Computed values

* Th2Se3S [Pmn21]: r2SCAN+rVV10 formation energy from the elements -2.13 eV per atom
* Rh3FeY2 [P6_3/mmc]: r2SCAN magnetization M 0.00 μB per atom